Calculations on Coᵢ in MgZn₃Se₄ (P4̄3m) (ordered alloy, elemental reference states for all atomic chemical potentials) with rev-vdW-DF2 with HSE06 band edges (remark: a lower state may be missing; not checked against measurements) yield a formation energy (EF = Eg/2) of 2.18 eV and a favored charge state for the Fermi level at the gap center of 1 e.
With rev-vdW-DF2 with HSE06 band edges, we obtain for Nb_As in alpha-As₂Te₃ (Wyckoff position 4i, 6-fold coordinated by Te at 2.87 Å on average, Δμi = 0 for all elements (elemental references)) (remark: not checked against measurements) a formation energy (EF = Eg/2) of -0.48 eV and a favored charge state for the Fermi level at the gap center of 2 e.
With rev-vdW-DF2 with HSE06 band edges, we obtain for Sr_Al in ScAl₇N₈ (Cm) (ordered alloy, Wyckoff position 2a, coordinated by 4 N at an average distance of 1.91 Å, chemical potentials referenced to the elemental phases) (remark: not converged with the cell's size; not checked against measurements) a formation energy (EF = Eg/2) of 3.74 eV and a favored charge state for the Fermi level at the gap center of -1 e.
With r2SCAN with HSE06 band edges, we obtain for Fᵢ in Al₈SbAs₇ (F4̄3m) (ordered alloy, elemental reference states for all atomic chemical potentials) (remark: a lower state may be missing; not checked against measurements) a formation energy (EF = Eg/2) of -3.28 eV and a favored charge state for the Fermi level at the gap center of -1 e.
With r2SCAN with HSE06 band edges, we obtain for Arᵢ in InAlP₂ (P4̄m2) (chemical potentials referenced to the elemental phases) (remark: a lower state may be missing; not checked against measurements) a formation energy (EF = Eg/2) of 4.71 eV and a favored charge state for the Fermi level at the gap center of 0.00 e.
With r2SCAN with HSE06 band edges, we obtain for Ptᵢ in α-CaF₂ (chemical potentials referenced to the elemental phases) (remark: a lower state may be missing; not checked against measurements) a formation energy (EF = Eg/2) of 6.50 eV and a favored charge state for the Fermi level at the gap center of 0.00 e.
With r2SCAN with HSE06 band edges, we obtain for B on S's site in Zn4SeS3 (P-43m) (an ordered alloy, with the pure elements as reservoirs) (remark: not checked against measurements) a formation energy (EF = Eg/2) of 5.86 eV and a favored charge state for the Fermi level at the gap center of -1 e.
With HSE06 hybrid DFT, we obtain for interstitial O in Ge4SeS3 (P-1) (an ordered alloy, with the pure elements as reservoirs) (remark: a lower state may be missing; not checked against measurements) a formation energy (EF = Eg/2) of -1.20 eV, a favored charge state for the Fermi level at the gap center of 0.00 e, a defect formation energy at the valence band maximum (q = 0) of -1.20 eV and a defect formation energy at the valence band maximum (q = -2) of 1.08 eV.
Calculations on Mg_Al in InAl₃P₄ (P4̄3m) (ordered alloy, elemental reference states for all atomic chemical potentials) with rev-vdW-DF2 with HSE06 band edges (remark: not checked against measurements) yield a formation energy (EF = Eg/2) of 0.54 eV and a favored charge state for the Fermi level at the gap center of -1 e.
With r2SCAN with HSE06 band edges, we obtain for Sn on Ga's site in Ga7AlAs8 (F-43m) (an ordered alloy, on the 4a site with 4 As neighbours at a mean 2.46 Å, with the pure elements as reservoirs) (remark: not checked against measurements) a formation energy (EF = Eg/2) of 1.00 eV and a favored charge state for the Fermi level at the gap center of 1 e.
With HSE06 hybrid DFT, we obtain for Ag_As in alpha-As₂Se₃ (Wyckoff 4e, CN = 3 (Se), ⟨d⟩ = 2.42 Å, μ = μ(pure element) for each species) (remark: not checked against measurements) a formation energy (EF = Eg/2) of 0.97 eV, a favored charge state for the Fermi level at the gap center of 0.00 e, a defect formation energy at the valence band maximum (q = +2) of -0.15 eV, a defect formation energy at the valence band maximum (q = 0) of 0.97 eV and a defect formation energy at the valence band maximum (q = -2) of 3.53 eV.
With r2SCAN with HSE06 band edges, we obtain for Ba_Dy in bixbyite Dy₂O₃ (Wyckoff site 8a, coordination number 6 with O ligands, mean distance 2.28 Å, each chemical potential equal to the energy per atom of the pure element) (remark: the guest's 4f shell is frozen; not checked against measurements) a formation energy (EF = Eg/2) of 3.85 eV and a favored charge state for the Fermi level at the gap center of -1 e.
Calculations on interstitial C in BiSbTe3 (P2/m) (an ordered alloy, with the pure elements as reservoirs) with rev-vdW-DF2 with HSE06 band edges (remark: an unsure finite-size correction; a lower state may be missing; not checked against measurements) yield a formation energy (EF = Eg/2) of 3.70 eV and a favored charge state for the Fermi level at the gap center of -2 e.
With rev-vdW-DF2 with HSE06 band edges, we obtain for Arᵢ in zinc blende ZnS (F4̄3m) (chemical potentials referenced to the elemental phases) (remark: a lower state may be missing; not checked against measurements) a formation energy (EF = Eg/2) of 4.60 eV and a favored charge state for the Fermi level at the gap center of 0.00 e.